Relaxed structures from a DFT study of these cases, among others:
- the reaction HF(g) → HF(surface, split or whole) on GaN(10-10), with one OH on each top Ga and one H on each top N, after adsorbing 1.0 HF per nm²
- the removal of one surface atom as NH3(g) on GaN(10-10), with one OH on each top Ga and one H on each top N, after adsorbing 1.0 HF per nm²
- the reaction HF(g) → HF(surface, split or whole) on GaN(10-10), with one OH on each top Ga and one H on each top N, after adsorbing 2.0 HF per nm²
- the removal of one surface atom as NH3(g) on GaN(10-10), with one OH on each top Ga and one H on each top N, after adsorbing 2.0 HF per nm²
- the reaction HF(g) → HF(surface, split or whole) on GaN(10-10), with one OH on each top Ga and one H on each top N, after adsorbing 4.1 HF per nm²
- the removal of one surface atom as GaF3(g) on GaN(10-10), with one OH on each top Ga and one H on each top N, after adsorbing 4.1 HF per nm²
- the removal of one surface atom as NH3(g) on GaN(10-10), with one OH on each top Ga and one H on each top N, after adsorbing 4.1 HF per nm²
- the reaction HF(g) → HF(surface, split or whole) on GaN(10-10), with one OH on each top Ga and one H on each top N, after adsorbing 6.1 HF per nm²

They can include metastable forms and reference structures, such as a clean host or a free molecule. Learned potentials proposed many of the starting structures, and made any amorphous part.

The surface at one coverage (FGa48H25N48O12), relaxed in r2SCAN+rVV10 with the first 66 atoms held:
134
Lattice="10.8451 0 0 -4.9375 9.0948 0 0 0 33" pbc="T T F"
H 3.904 1.335 2
H 6.695 2.85 2.001
H -1.358 4.366 2.001
H 1.434 5.881 2.001
H 4.227 7.397 2
H -3.826 8.913 2
O 1.875 0.175 2.474
O 4.667 1.692 2.474
O 7.458 3.207 2.474
O -0.595 4.723 2.474
O 2.197 6.238 2.474
O 4.99 7.754 2.474
H 8.355 1.286 3.27
H 0.302 2.801 3.27
H 3.094 4.317 3.27
H 5.886 5.833 3.27
H -2.167 7.349 3.27
H 0.626 8.865 3.27
Ga 1.416 0.73 4.147
Ga 4.208 2.245 4.147
Ga 7 3.761 4.147
Ga -1.053 5.277 4.147
Ga 1.739 6.793 4.147
Ga 4.531 8.308 4.147
N 8.535 0.926 4.213
N 0.482 2.442 4.213
N 3.275 3.957 4.213
N 6.067 5.473 4.213
N -1.986 6.989 4.213
N 0.806 8.505 4.213
Ga 6.812 0.773 5.089
N 3.098 0.956 5.089
Ga -1.241 2.288 5.089
N 5.89 2.471 5.09
Ga 1.551 3.804 5.089
N -2.163 3.987 5.09
Ga 4.343 5.32 5.089
N 0.629 5.503 5.089
Ga -3.71 6.836 5.089
N 3.421 7.019 5.089
Ga -0.918 8.352 5.089
N -4.632 8.535 5.089
Ga 0.002 0.001 6.917
N 7.124 0.199 6.915
Ga 2.794 1.516 6.917
N -0.929 1.715 6.915
Ga 5.586 3.032 6.918
N 1.863 3.231 6.915
Ga -2.467 4.548 6.918
N 4.656 4.747 6.915
Ga 0.325 6.064 6.917
N -3.397 6.262 6.915
Ga 3.117 7.58 6.917
N -0.605 7.778 6.915
Ga 5.424 0.001 7.837
N 1.702 0.199 7.839
Ga 8.216 1.518 7.838
N 4.494 1.715 7.839
Ga 0.163 3.033 7.837
N 7.285 3.231 7.84
Ga 2.955 4.549 7.837
N -0.767 4.746 7.839
Ga 5.747 6.064 7.838
N 2.025 6.262 7.839
Ga -2.306 7.58 7.837
N 4.817 7.778 7.839
Ga 1.397 0.756 9.672
N 8.525 0.961 9.674
Ga 4.19 2.277 9.668
N 0.463 2.47 9.672
Ga 6.985 3.792 9.675
N 3.26 3.989 9.662
Ga -1.074 5.305 9.674
N 6.057 5.507 9.672
Ga 1.72 6.821 9.671
N -2.008 7.017 9.673
Ga 4.514 8.338 9.673
N 0.79 8.534 9.663
Ga 6.817 0.757 10.577
N 3.101 0.956 10.583
Ga -1.229 2.275 10.607
N 5.892 2.472 10.592
Ga 1.559 3.792 10.583
N -2.163 3.99 10.612
Ga 4.351 5.307 10.582
N 0.627 5.503 10.591
Ga -3.702 6.819 10.611
N 3.42 7.021 10.592
Ga -0.909 8.336 10.583
N -4.633 8.534 10.598
Ga -0.002 0.009 12.429
N 7.118 0.195 12.403
Ga 2.787 1.539 12.405
Ga 5.575 3.052 12.415
N 1.866 3.235 12.399
Ga -2.47 4.565 12.443
N 4.658 4.746 12.398
Ga 0.319 6.07 12.42
Ga 3.107 7.592 12.42
N -0.598 7.772 12.404
N -0.927 1.712 12.452
N -3.397 6.261 12.459
N 1.727 0.178 13.269
Ga 8.211 1.494 13.324
N 4.512 1.686 13.286
N 7.297 3.203 13.311
Ga 2.977 4.513 13.347
N -0.743 4.71 13.316
N 2.044 6.227 13.291
N 4.824 7.752 13.293
Ga 0.498 9.067 13.343
Ga 0.204 2.995 13.391
Ga 5.74 6.033 13.379
Ga -2.279 7.569 13.36
H 1.52 0.521 14.214
H 4.3 2.036 14.227
H 1.847 6.564 14.239
H 7.096 3.535 14.261
H -0.925 5.055 14.264
H 4.693 8.064 14.258
F 8.321 0.826 14.982
O 0.611 2.344 15.033
O 3.211 3.822 15.013
O 5.812 5.254 15.023
O 0.683 8.357 15.015
O -1.908 7.063 15.079
H 1.378 2.816 15.393
H 3.979 4.253 15.421
H -1.065 7.458 15.362
H 1.345 8.816 15.545
H 6.026 5.916 15.695
H -3.374 7.686 15.859
O 6.507 7.881 15.896
H -4.446 8.712 16.369

The surface at one coverage (FGa48H25N48O12), relaxed in r2SCAN+rVV10 with the first 66 atoms held:
134
Lattice="10.8451 0 0 -4.9375 9.0948 0 0 0 33" pbc="T T F"
H 3.904 1.335 2
H 6.695 2.85 2.001
H -1.358 4.366 2.001
H 1.434 5.881 2.001
H 4.227 7.397 2
H -3.826 8.913 2
O 1.875 0.175 2.474
O 4.667 1.692 2.474
O 7.458 3.207 2.474
O -0.595 4.723 2.474
O 2.197 6.238 2.474
O 4.99 7.754 2.474
H 8.355 1.286 3.27
H 0.302 2.801 3.27
H 3.094 4.317 3.27
H 5.886 5.833 3.27
H -2.167 7.349 3.27
H 0.626 8.865 3.27
Ga 1.416 0.73 4.147
Ga 4.208 2.245 4.147
Ga 7 3.761 4.147
Ga -1.053 5.277 4.147
Ga 1.739 6.793 4.147
Ga 4.531 8.308 4.147
N 8.535 0.926 4.213
N 0.482 2.442 4.213
N 3.275 3.957 4.213
N 6.067 5.473 4.213
N -1.986 6.989 4.213
N 0.806 8.505 4.213
Ga 6.812 0.773 5.089
N 3.098 0.956 5.089
Ga -1.241 2.288 5.089
N 5.89 2.471 5.09
Ga 1.551 3.804 5.089
N -2.163 3.987 5.09
Ga 4.343 5.32 5.089
N 0.629 5.503 5.089
Ga -3.71 6.836 5.089
N 3.421 7.019 5.089
Ga -0.918 8.352 5.089
N -4.632 8.535 5.089
Ga 0.002 0.001 6.917
N 7.124 0.199 6.915
Ga 2.794 1.516 6.917
N -0.929 1.715 6.915
Ga 5.586 3.032 6.918
N 1.863 3.231 6.915
Ga -2.467 4.548 6.918
N 4.656 4.747 6.915
Ga 0.325 6.064 6.917
N -3.397 6.262 6.915
Ga 3.117 7.58 6.917
N -0.605 7.778 6.915
Ga 5.424 0.001 7.837
N 1.702 0.199 7.839
Ga 8.216 1.518 7.838
N 4.494 1.715 7.839
Ga 0.163 3.033 7.837
N 7.285 3.231 7.84
Ga 2.955 4.549 7.837
N -0.767 4.746 7.839
Ga 5.747 6.064 7.838
N 2.025 6.262 7.839
Ga -2.306 7.58 7.837
N 4.817 7.778 7.839
Ga 1.391 0.758 9.668
N 8.521 0.958 9.67
Ga 4.189 2.274 9.67
N 0.471 2.478 9.68
Ga 6.986 3.797 9.668
N 3.253 3.986 9.673
Ga -1.075 5.303 9.67
N 6.055 5.508 9.668
Ga 1.718 6.82 9.671
N -2.001 7.02 9.674
Ga 4.519 8.342 9.666
N 0.786 8.535 9.676
Ga 6.821 0.76 10.584
N 3.089 0.955 10.584
Ga -1.232 2.276 10.594
N 5.898 2.475 10.578
Ga 1.563 3.794 10.617
N -2.164 3.989 10.6
Ga 4.348 5.311 10.579
N 0.622 5.501 10.587
Ga -3.698 6.819 10.605
N 3.425 7.029 10.575
Ga -0.916 8.335 10.6
N -4.631 8.533 10.596
Ga -0.003 0.007 12.423
N 7.121 0.188 12.431
Ga 2.771 1.534 12.402
N 9.912 1.706 12.416
Ga 5.575 3.072 12.392
Ga -2.465 4.56 12.433
N 4.645 4.748 12.396
Ga 0.313 6.067 12.415
N -3.387 6.26 12.431
Ga 3.116 7.588 12.401
N -0.599 7.773 12.445
N 1.877 3.239 12.476
O 4.517 1.675 13.104
O 2.052 6.216 13.118
Ga 5.416 0.015 13.293
N 1.738 0.167 13.292
N 7.281 3.189 13.297
N -0.727 4.705 13.307
N 4.822 7.731 13.294
Ga 8.234 1.491 13.362
Ga 0.177 2.985 13.403
Ga 2.981 4.554 13.404
Ga 5.769 6.016 13.37
Ga -2.285 7.526 13.439
H 1.515 0.539 14.223
H 7.083 3.561 14.235
H -0.945 5.115 14.233
H 4.637 8.073 14.242
O 8.705 0.934 15.033
O 0.473 2.241 15.037
O 6.145 5.401 15.03
O 3.42 4.487 15.13
N -1.892 6.783 15.094
F 0.617 8.945 15.063
H -0.355 1.861 15.373
H 5.297 5.085 15.393
H 3.39 3.578 15.537
H 7.95 0.714 15.589
H -2.713 6.48 15.612
H -1.3 7.343 15.697
H 3.818 1.221 15.882
H 2.266 1.812 16.025
N 3.247 1.977 16.244
H 3.341 1.97 17.252

The surface at one coverage (F2Ga48H26N48O12), relaxed in r2SCAN+rVV10 with the first 66 atoms held:
136
Lattice="10.8451 0 0 -4.9375 9.0948 0 0 0 33" pbc="T T F"
H 3.904 1.335 2
H 6.695 2.85 2.001
H -1.358 4.366 2.001
H 1.434 5.881 2.001
H 4.227 7.397 2
H -3.826 8.913 2
O 1.875 0.175 2.474
O 4.667 1.692 2.474
O 7.458 3.207 2.474
O -0.595 4.723 2.474
O 2.197 6.238 2.474
O 4.99 7.754 2.474
H 8.355 1.286 3.27
H 0.302 2.801 3.27
H 3.094 4.317 3.27
H 5.886 5.833 3.27
H -2.167 7.349 3.27
H 0.626 8.865 3.27
Ga 1.416 0.73 4.147
Ga 4.208 2.245 4.147
Ga 7 3.761 4.147
Ga -1.053 5.277 4.147
Ga 1.739 6.793 4.147
Ga 4.531 8.308 4.147
N 8.535 0.926 4.213
N 0.482 2.442 4.213
N 3.275 3.957 4.213
N 6.067 5.473 4.213
N -1.986 6.989 4.213
N 0.806 8.505 4.213
Ga 6.812 0.773 5.089
N 3.098 0.956 5.089
Ga -1.241 2.288 5.089
N 5.89 2.471 5.09
Ga 1.551 3.804 5.089
N -2.163 3.987 5.09
Ga 4.343 5.32 5.089
N 0.629 5.503 5.089
Ga -3.71 6.836 5.089
N 3.421 7.019 5.089
Ga -0.918 8.352 5.089
N -4.632 8.535 5.089
Ga 0.002 0.001 6.917
N 7.124 0.199 6.915
Ga 2.794 1.516 6.917
N -0.929 1.715 6.915
Ga 5.586 3.032 6.918
N 1.863 3.231 6.915
Ga -2.467 4.548 6.918
N 4.656 4.747 6.915
Ga 0.325 6.064 6.917
N -3.397 6.262 6.915
Ga 3.117 7.58 6.917
N -0.605 7.778 6.915
Ga 5.424 0.001 7.837
N 1.702 0.199 7.839
Ga 8.216 1.518 7.838
N 4.494 1.715 7.839
Ga 0.163 3.033 7.837
N 7.285 3.231 7.84
Ga 2.955 4.549 7.837
N -0.767 4.746 7.839
Ga 5.747 6.064 7.838
N 2.025 6.262 7.839
Ga -2.306 7.58 7.837
N 4.817 7.778 7.839
Ga 1.397 0.756 9.675
N 8.526 0.959 9.673
Ga 4.188 2.275 9.67
N 0.462 2.469 9.673
Ga 6.983 3.792 9.673
N 3.26 3.987 9.661
Ga -1.073 5.305 9.672
N 6.057 5.508 9.674
Ga 1.722 6.823 9.67
N -2.007 7.017 9.674
Ga 4.516 8.337 9.676
N 0.791 8.535 9.661
Ga 6.819 0.756 10.578
N 3.097 0.96 10.595
Ga -1.23 2.269 10.605
N 5.891 2.47 10.587
Ga 1.563 3.79 10.578
N -2.162 3.986 10.602
Ga 4.348 5.309 10.58
N 0.63 5.502 10.587
Ga -3.703 6.824 10.613
N 3.419 7.022 10.595
Ga -0.91 8.342 10.58
N -4.633 8.538 10.602
N 7.129 0.194 12.402
Ga 2.788 1.524 12.431
Ga 5.571 3.053 12.408
N 1.865 3.224 12.403
Ga -2.481 4.573 12.425
N 4.642 4.741 12.394
Ga 0.315 6.088 12.408
Ga 3.114 7.589 12.43
N -0.594 7.787 12.394
Ga -4.93 9.086 12.447
N -0.922 1.702 12.463
N -3.4 6.267 12.461
N 1.732 0.169 13.297
Ga 8.204 1.504 13.323
N 4.52 1.688 13.292
Ga 0.18 3.036 13.323
N 7.296 3.211 13.284
Ga 2.965 4.517 13.342
N -0.755 4.727 13.284
N 2.033 6.225 13.292
N 4.825 7.736 13.297
Ga 0.508 9.07 13.342
Ga 5.742 6.02 13.373
Ga -2.265 7.561 13.373
H 4.336 2.041 14.237
H 7.101 3.546 14.234
H -0.931 5.074 14.235
H 1.837 6.572 14.236
H 1.477 0.406 14.269
H 4.766 8.079 14.269
F 8.248 0.957 15.023
F 0.615 2.7 15.023
O 3.444 3.939 15.004
O 5.965 5.285 15.027
O -1.77 6.973 15.028
O 0.733 8.356 15.005
H 5.141 4.846 15.303
H -0.952 7.426 15.303
H 2.688 3.66 15.536
H 1.381 8.836 15.535
O -4.867 8.967 15.589
H -0.319 0.6 16.082
H -4.503 8.299 16.238
H 6.582 6.281 16.441
H -2.939 7 16.441
O -3.789 6.986 16.922

The surface at one coverage (F2Ga48H26N48O12), relaxed in r2SCAN+rVV10 with the first 66 atoms held:
136
Lattice="10.8451 0 0 -4.9375 9.0948 0 0 0 33" pbc="T T F"
H 3.904 1.335 2
H 6.695 2.85 2.001
H -1.358 4.366 2.001
H 1.434 5.881 2.001
H 4.227 7.397 2
H -3.826 8.913 2
O 1.875 0.175 2.474
O 4.667 1.692 2.474
O 7.458 3.207 2.474
O -0.595 4.723 2.474
O 2.197 6.238 2.474
O 4.99 7.754 2.474
H 8.355 1.286 3.27
H 0.302 2.801 3.27
H 3.094 4.317 3.27
H 5.886 5.833 3.27
H -2.167 7.349 3.27
H 0.626 8.865 3.27
Ga 1.416 0.73 4.147
Ga 4.208 2.245 4.147
Ga 7 3.761 4.147
Ga -1.053 5.277 4.147
Ga 1.739 6.793 4.147
Ga 4.531 8.308 4.147
N 8.535 0.926 4.213
N 0.482 2.442 4.213
N 3.275 3.957 4.213
N 6.067 5.473 4.213
N -1.986 6.989 4.213
N 0.806 8.505 4.213
Ga 6.812 0.773 5.089
N 3.098 0.956 5.089
Ga -1.241 2.288 5.089
N 5.89 2.471 5.09
Ga 1.551 3.804 5.089
N -2.163 3.987 5.09
Ga 4.343 5.32 5.089
N 0.629 5.503 5.089
Ga -3.71 6.836 5.089
N 3.421 7.019 5.089
Ga -0.918 8.352 5.089
N -4.632 8.535 5.089
Ga 0.002 0.001 6.917
N 7.124 0.199 6.915
Ga 2.794 1.516 6.917
N -0.929 1.715 6.915
Ga 5.586 3.032 6.918
N 1.863 3.231 6.915
Ga -2.467 4.548 6.918
N 4.656 4.747 6.915
Ga 0.325 6.064 6.917
N -3.397 6.262 6.915
Ga 3.117 7.58 6.917
N -0.605 7.778 6.915
Ga 5.424 0.001 7.837
N 1.702 0.199 7.839
Ga 8.216 1.518 7.838
N 4.494 1.715 7.839
Ga 0.163 3.033 7.837
N 7.285 3.231 7.84
Ga 2.955 4.549 7.837
N -0.767 4.746 7.839
Ga 5.747 6.064 7.838
N 2.025 6.262 7.839
Ga -2.306 7.58 7.837
N 4.817 7.778 7.839
Ga 1.386 0.764 9.668
N 8.516 0.955 9.671
Ga 4.193 2.27 9.67
N 0.46 2.48 9.682
Ga 6.984 3.787 9.669
N 3.257 3.982 9.668
Ga -1.072 5.311 9.667
N 6.058 5.505 9.672
Ga 1.722 6.825 9.665
N -1.996 7.03 9.677
Ga 4.515 8.342 9.667
N 0.79 8.536 9.672
Ga 6.823 0.743 10.615
N 3.085 0.956 10.578
Ga 9.596 2.268 10.612
N 5.897 2.464 10.587
Ga 1.559 3.802 10.599
N -2.163 3.993 10.582
Ga 4.353 5.295 10.581
N 0.625 5.515 10.587
Ga -3.699 6.831 10.587
N 3.433 7.009 10.57
Ga -0.899 8.351 10.612
N -4.636 8.542 10.607
Ga 10.796 0.034 12.429
N 7.123 0.148 12.429
Ga 2.787 1.537 12.391
N 9.864 1.716 12.445
Ga 5.586 3.025 12.411
N 1.881 3.238 12.443
Ga -2.469 4.56 12.399
N 4.654 4.719 12.409
Ga 0.321 6.129 12.402
N -3.383 6.274 12.425
Ga 3.109 7.581 12.385
N -0.588 7.832 12.464
O 2.058 6.2 13.144
O 4.493 1.666 13.151
N -0.735 4.747 13.239
N 1.712 0.195 13.306
Ga 0.16 3.002 13.323
N 7.308 3.224 13.283
Ga 5.762 6.015 13.33
Ga -2.282 7.58 13.33
N 4.819 7.715 13.281
Ga 2.979 4.537 13.392
Ga 8.122 1.444 13.542
Ga 5.504 0.046 13.57
H 1.536 0.562 14.245
H 7.076 3.567 14.221
H -0.829 4.987 14.231
H 4.653 8.048 14.234
O 6.57 1.131 14.818
F 9.207 0.911 14.956
O 6.18 5.528 15.042
F 0.213 8.008 14.998
O 0.49 2.694 15.102
N 3.455 4.4 15.2
N -2.338 7.032 15.252
H -0.213 2.103 15.418
H 5.351 5.185 15.434
H -3.224 6.525 15.443
H 3.633 3.432 15.458
H -1.552 6.431 15.532
H 6.802 0.648 15.617
H 2.732 4.72 15.835
H 0.589 5.971 15.751
H 0.274 4.423 15.866
H -2.271 7.849 15.852
O -0.067 5.325 16.048

The surface at one coverage (F4Ga48H28N48O12), relaxed in r2SCAN+rVV10 with the first 66 atoms held:
140
Lattice="10.8451 0 0 -4.9375 9.0948 0 0 0 33" pbc="T T F"
H 3.904 1.335 2
H 6.695 2.85 2.001
H -1.358 4.366 2.001
H 1.434 5.881 2.001
H 4.227 7.397 2
H -3.826 8.913 2
O 1.875 0.175 2.474
O 4.667 1.692 2.474
O 7.458 3.207 2.474
O -0.595 4.723 2.474
O 2.197 6.238 2.474
O 4.99 7.754 2.474
H 8.355 1.286 3.27
H 0.302 2.801 3.27
H 3.094 4.317 3.27
H 5.886 5.833 3.27
H -2.167 7.349 3.27
H 0.626 8.865 3.27
Ga 1.416 0.73 4.147
Ga 4.208 2.245 4.147
Ga 7 3.761 4.147
Ga -1.053 5.277 4.147
Ga 1.739 6.793 4.147
Ga 4.531 8.308 4.147
N 8.535 0.926 4.213
N 0.482 2.442 4.213
N 3.275 3.957 4.213
N 6.067 5.473 4.213
N -1.986 6.989 4.213
N 0.806 8.505 4.213
Ga 6.812 0.773 5.089
N 3.098 0.956 5.089
Ga -1.241 2.288 5.089
N 5.89 2.471 5.09
Ga 1.551 3.804 5.089
N -2.163 3.987 5.09
Ga 4.343 5.32 5.089
N 0.629 5.503 5.089
Ga -3.71 6.836 5.089
N 3.421 7.019 5.089
Ga -0.918 8.352 5.089
N -4.632 8.535 5.089
Ga 0.002 0.001 6.917
N 7.124 0.199 6.915
Ga 2.794 1.516 6.917
N -0.929 1.715 6.915
Ga 5.586 3.032 6.918
N 1.863 3.231 6.915
Ga -2.467 4.548 6.918
N 4.656 4.747 6.915
Ga 0.325 6.064 6.917
N -3.397 6.262 6.915
Ga 3.117 7.58 6.917
N -0.605 7.778 6.915
Ga 5.424 0.001 7.837
N 1.702 0.199 7.839
Ga 8.216 1.518 7.838
N 4.494 1.715 7.839
Ga 0.163 3.033 7.837
N 7.285 3.231 7.84
Ga 2.955 4.549 7.837
N -0.767 4.746 7.839
Ga 5.747 6.064 7.838
N 2.025 6.262 7.839
Ga -2.306 7.58 7.837
N 4.817 7.778 7.839
Ga 1.392 0.756 9.67
N 8.525 0.961 9.672
Ga 4.184 2.277 9.668
N 0.463 2.469 9.672
Ga 6.989 3.788 9.672
N 3.249 3.989 9.671
Ga -1.076 5.3 9.671
N 6.051 5.499 9.671
Ga 1.724 6.828 9.668
N -2.002 7.019 9.677
Ga 4.52 8.346 9.666
N 0.795 8.544 9.673
Ga 6.829 0.77 10.603
N 3.087 0.961 10.592
Ga -1.225 2.261 10.618
N 5.888 2.476 10.574
Ga 1.545 3.788 10.597
N -2.16 3.979 10.611
Ga 4.342 5.313 10.58
N 0.625 5.507 10.571
Ga 7.141 6.81 10.594
N 3.429 7.036 10.581
Ga -0.907 8.35 10.583
N -4.625 8.525 10.598
N 7.138 0.246 12.441
Ga 2.76 1.549 12.416
N -0.903 1.678 12.441
Ga 5.568 3.039 12.392
N 1.829 3.236 12.44
Ga -2.466 4.54 12.445
N 4.631 4.726 12.409
Ga 0.323 6.089 12.39
N 7.44 6.237 12.435
Ga 3.117 7.651 12.399
N -0.585 7.79 12.421
Ga -4.931 9.086 12.429
O 2.067 6.24 13.086
O 4.501 1.675 13.15
Ga 5.445 0.004 13.346
N 1.75 0.152 13.293
N 7.247 3.197 13.304
Ga 2.923 4.56 13.272
N -0.719 4.756 13.283
Ga -2.28 7.543 13.306
N 4.829 7.718 13.291
Ga 5.75 6.002 13.382
Ga 8.296 1.561 13.501
Ga 0.094 2.989 13.511
H 7.057 3.578 14.239
H -0.878 5.1 14.234
H 4.679 8.048 14.248
H 1.56 0.44 14.256
F -1.408 2.655 14.799
F 8.13 0.472 14.986
F 1.155 2.515 14.956
O 5.798 5.25 15.029
F -1.988 6.939 14.968
O 0.637 8.617 15.088
N 3.126 4.444 15.212
H 4.103 4.715 15.44
H 1.488 8.954 15.408
H 2.899 3.507 15.535
H 0.704 6.966 15.509
H 2.429 5.084 15.624
H 9.732 0.506 15.824
H 0.239 1.203 15.835
H 6.164 5.82 15.773
O 0.787 6.008 15.756
O -0.162 0.32 15.899
H 0.104 5.874 16.419
H -3.088 6.909 16.689
H 6.396 7.78 16.897
N 6.788 6.844 16.986
H 6.767 6.575 17.961

The surface at one coverage (F6Ga48H30N48O12), relaxed in r2SCAN+rVV10 with the first 66 atoms held:
144
Lattice="10.8451 0 0 -4.9375 9.0948 0 0 0 33" pbc="T T F"
H 3.904 1.335 2
H 6.695 2.85 2.001
H -1.358 4.366 2.001
H 1.434 5.881 2.001
H 4.227 7.397 2
H -3.826 8.913 2
O 1.875 0.175 2.474
O 4.667 1.692 2.474
O 7.458 3.207 2.474
O -0.595 4.723 2.474
O 2.197 6.238 2.474
O 4.99 7.754 2.474
H 8.355 1.286 3.27
H 0.302 2.801 3.27
H 3.094 4.317 3.27
H 5.886 5.833 3.27
H -2.167 7.349 3.27
H 0.626 8.865 3.27
Ga 1.416 0.73 4.147
Ga 4.208 2.245 4.147
Ga 7 3.761 4.147
Ga -1.053 5.277 4.147
Ga 1.739 6.793 4.147
Ga 4.531 8.308 4.147
N 8.535 0.926 4.213
N 0.482 2.442 4.213
N 3.275 3.957 4.213
N 6.067 5.473 4.213
N -1.986 6.989 4.213
N 0.806 8.505 4.213
Ga 6.812 0.773 5.089
N 3.098 0.956 5.089
Ga -1.241 2.288 5.089
N 5.89 2.471 5.09
Ga 1.551 3.804 5.089
N -2.163 3.987 5.09
Ga 4.343 5.32 5.089
N 0.629 5.503 5.089
Ga -3.71 6.836 5.089
N 3.421 7.019 5.089
Ga -0.918 8.352 5.089
N -4.632 8.535 5.089
Ga 0.002 0.001 6.917
N 7.124 0.199 6.915
Ga 2.794 1.516 6.917
N -0.929 1.715 6.915
Ga 5.586 3.032 6.918
N 1.863 3.231 6.915
Ga -2.467 4.548 6.918
N 4.656 4.747 6.915
Ga 0.325 6.064 6.917
N -3.397 6.262 6.915
Ga 3.117 7.58 6.917
N -0.605 7.778 6.915
Ga 5.424 0.001 7.837
N 1.702 0.199 7.839
Ga 8.216 1.518 7.838
N 4.494 1.715 7.839
Ga 0.163 3.033 7.837
N 7.285 3.231 7.84
Ga 2.955 4.549 7.837
N -0.767 4.746 7.839
Ga 5.747 6.064 7.838
N 2.025 6.262 7.839
Ga -2.306 7.58 7.837
N 4.817 7.778 7.839
Ga 1.393 0.754 9.669
N 8.525 0.957 9.673
Ga 4.183 2.283 9.664
N 0.467 2.47 9.674
Ga 6.989 3.792 9.669
N 3.253 3.997 9.675
Ga -1.075 5.302 9.669
N 6.056 5.504 9.674
Ga 1.715 6.83 9.664
N -2.002 7.018 9.674
Ga 4.52 8.339 9.668
N 0.784 8.544 9.675
Ga 6.821 0.772 10.592
N 3.089 0.966 10.579
Ga -1.221 2.255 10.612
N 5.886 2.483 10.574
Ga 1.547 3.797 10.6
N -2.153 3.971 10.599
Ga 4.352 5.32 10.592
N 0.62 5.513 10.579
Ga -3.689 6.803 10.612
N 3.417 7.031 10.574
Ga -0.921 8.345 10.6
N -4.622 8.518 10.598
N 7.123 0.229 12.431
Ga 2.762 1.56 12.393
N -0.902 1.67 12.441
Ga 5.565 3.08 12.385
N 1.841 3.252 12.441
Ga -2.453 4.527 12.426
N 4.654 4.776 12.431
Ga 0.293 6.107 12.393
N -3.371 6.217 12.441
Ga 3.096 7.627 12.385
N -0.628 7.799 12.441
Ga -4.922 9.074 12.426
O 4.505 1.695 13.138
O 2.036 6.243 13.138
Ga 5.419 0.027 13.278
N 1.763 0.189 13.287
N 7.259 3.175 13.275
Ga 2.95 4.574 13.278
N -0.706 4.737 13.287
N 4.79 7.722 13.274
Ga 8.293 1.535 13.472
Ga 0.105 2.973 13.492
Ga 5.824 6.082 13.472
Ga -2.364 7.521 13.492
H 1.558 0.544 14.224
H 7.066 3.515 14.22
H -0.911 5.092 14.225
H 4.597 8.063 14.219
F -1.442 2.683 14.824
F -3.911 7.23 14.824
F 8.194 0.454 14.945
F 1.088 2.421 14.947
F 5.724 5.001 14.945
F -1.381 6.968 14.947
N 3.077 4.269 15.212
N 0.608 8.816 15.212
H 2.327 3.615 15.465
H 3.976 3.856 15.475
H -0.143 8.165 15.466
H 1.506 8.4 15.475
H 5.444 0.617 15.717
H 2.973 5.164 15.717
H 8.328 3.332 16.038
H 5.856 7.877 16.04
H 7.297 4.5 16.172
H 4.825 9.044 16.173
O 5.23 2.331 16.43
O 2.758 6.878 16.43
H 6.116 2.783 16.466
O 7.549 3.643 16.541
H 3.644 7.328 16.467
O 5.078 8.187 16.542
H 4.961 2.26 17.35
H 2.487 6.806 17.349
